DFT results

Compound	Case	Theory	Remark	Result
amorphous InGaZnO_x (In/Ga/Zn molar ratio 1/1/2)	O atom (neighbours Ga at 1.82 Å (which has 3 O), Zn at 1.90 Å (4 O), Zn at 1.98 Å (5 O); 5.04 Å from the defect) at an O vacancy (charge +1; the missing O was bonded to 2 Ga and 1 Zn; nearest metals Ga at 1.9 Å, Zn at 2.3 Å, Ga at 2.4 Å, Zn at 3.1 Å and Ga at 3.5 Å)	LAK on r2SCAN geometries	a learned potential made the glass; this form is never the stable one in HSE06	net s spin on the atom (in its PAW sphere) 0.005 electrons; net p spin on the atom (in its PAW sphere) 0.051 electrons
amorphous InGaZnO_x (In/Ga/Zn molar ratio 1/4/1)	Ga atom (neighbours O at 1.87, 1.87, 1.89, 2.00 and 2.26 Å; nearest metal Ga at 3.09 Å; 4.48 Å from the defect) at an O vacancy with one H 2.3 Å away (charge 0; as H on metal; the missing O was bonded to 1 In and 2 Ga; the metals nearest to the vacant site are Ga at 1.7 Å, Ga at 2.0 Å, In at 2.2 Å, Zn at 3.1 Å and Ga at 3.2 Å)	HSE06 on r2SCAN geometries	a learned potential made the glass; this form is never the stable one in HSE06	net s spin on the atom (in its PAW sphere) 0.004 electrons; net p spin on the atom (in its PAW sphere) 0.003 electrons; net d spin on the atom (in its PAW sphere) 0.001 electrons
low-density a-InGaZnO4 model with ρ = 5.24 g·cm⁻³	O atom (neighbours Zn at 1.90 Å (which has 4 O), In at 2.03 Å (5 O), In at 2.12 Å (3 O); 3.9 Å from the defect) at an O vacancy holding one H (charge 0; as H on metal; the missing O was bonded to 2 Ga and 1 Zn; nearest metals Ga at 1.8 Å, Ga at 1.8 Å, In at 3.0 Å, Zn at 3.1 Å and Zn at 4.0 Å)	DFT-r2SCAN	a learned potential made the glass; this form is never the stable one in HSE06	net s spin on the atom (in its PAW sphere) 0.006 electrons; net p spin on the atom (in its PAW sphere) 0.055 electrons
amorphous In-Ga-Zn oxide (In:Ga:Zn = 5:1:6)	In atom (neighbours O at 2.18, 2.19, 2.20, 2.25 and 2.28 Å; H at 2.06 Å; nearest metal Zn at 2.90 Å; 2.06 Å from the defect) at an O vacancy holding one H (charge 0; as H on metal; the missing O was bonded to 2 In and 2 Zn; nearest metals Zn at 1.9 Å, In at 2.0 Å, In at 2.0 Å, Zn at 2.3 Å and Zn at 3.1 Å)	DFT-r2SCAN	a learned potential made the glass; it may ionize in a larger cell; this form is never the stable one in HSE06	net s spin on the atom (in its PAW sphere) 0.006 electrons; net p spin on the atom (in its PAW sphere) 0.008 electrons; net d spin on the atom (in its PAW sphere) 0.003 electrons
amorphous oxide of Ga and Zn in the atomic ratio 5:1	Ga atom (neighbours O at 1.87, 1.89 and 1.92 Å; H at 1.81 Å; nearest metal Ga at 2.62 Å; 1.58 Å from the defect) at an O vacancy holding one H (charge 0; as H on metal; the missing O was bonded to 2 Ga and 1 Zn; nearest metals Ga at 1.6 Å, Ga at 1.9 Å, Zn at 2.3 Å, Ga at 3.0 Å and Ga at 3.3 Å)	LAK on r2SCAN geometries	a learned potential made the glass; this form is never the stable one in HSE06	net s spin on the atom (in its PAW sphere) 0.027 electrons; net p spin on the atom (in its PAW sphere) 0.036 electrons; net d spin on the atom (in its PAW sphere) 0.020 electrons
amorphous oxide of In and Zn in the atomic ratio 1:5	O atom (neighbours Zn at 2.00 Å (which has 4 O), Zn at 2.00 Å (4 O), Zn at 2.06 Å (4 O), Zn at 2.08 Å (3 O), Zn at 2.20 Å (4 O); 4.05 Å from the defect) at an O vacancy holding one H (charge 0; as H on metal; the missing O was bonded to 1 In and 3 Zn; nearest metals Zn at 1.7 Å, Zn at 2.0 Å, Zn at 2.2 Å, In at 2.7 Å and Zn at 3.2 Å)	LAK on r2SCAN geometries	a learned potential made the glass	net s spin on the atom (in its PAW sphere) 0.005 electrons; net p spin on the atom (in its PAW sphere) 0.082 electrons
amorphous In-Ga oxide (In:Ga = 1:2)	In atom (neighbours O at 2.12, 2.14, 2.15, 2.15 and 2.18 Å; nearest metal Ga at 2.99 Å; 4.32 Å from the defect) at an O vacancy holding one H (charge 0; as H on metal; the missing O was bonded to 1 In and 2 Ga; nearest metals Ga at 1.8 Å, In at 2.2 Å, Ga at 2.3 Å, Ga at 3.3 Å and Ga at 3.7 Å)	HSE06 on r2SCAN geometries	a learned potential made the glass; this form is never the stable one in HSE06	net s spin on the atom (in its PAW sphere) 0.006 electrons; net p spin on the atom (in its PAW sphere) 0.003 electrons; net d spin on the atom (in its PAW sphere) 0.001 electrons
amorphous oxide of In and Ga in the atomic ratio 1:1	In atom (neighbours O at 2.06, 2.09, 2.10, 2.20 and 2.26 Å; nearest metal Ga at 3.08 Å; 4.66 Å from the defect) at an O vacancy (charge +1; the missing O was bonded to 1 In and 2 Ga; nearest metals Ga at 1.6 Å, In at 2.1 Å, Ga at 2.8 Å, In at 3.4 Å and Ga at 3.5 Å)	DFT-r2SCAN	a learned potential made the glass	net s spin on the atom (in its PAW sphere) 0.005 electrons; net p spin on the atom (in its PAW sphere) 0.002 electrons; net d spin on the atom (in its PAW sphere) 0.001 electrons